## clean Co(0001), reaction Ru(EtCp)2 → C14H17Ru* + H* (by C-H scission; Ru(EtCp)2 = bis(ethylcyclopentadienyl)ruthenium) at a full inhibitor layer of aniline (bound by aniline → C6H6N* + ½ H2; 2.0 per nm²), 1.47 nm² cell
r2SCAN+rVV10 results
remark: the inhibitors move aside, over an unknown barrier
q<sub>B</sub>(reacting Co, TS) from Bader charge analysis: 0.09 e
q<sub>B</sub>(reacting C, TS) from Bader charge analysis: -0.27 e
q<sub>B</sub>(reacting H, TS) from Bader charge analysis: -0.10 e